Simulation summary

Bi diffusion along the coincident-site Rh(111)/Al2O3(0001) heterointerface (Al-terminated α-Al2O3), commensurate 3:1 interface supercell, rotated 30°, Al2O3 strained -2.2%/-2.2% by PBEsol (remark: the same calculation in r2SCAN missed its lab check; an idealized interface; the cell's two interfaces act on each other across the thin layer) → diffusion barrier of the Bi_RhV_Rh pair along [-101] 2.21 eV, diffusion barrier of the Bi_RhV_Rh pair along [1-21] 2.21 eV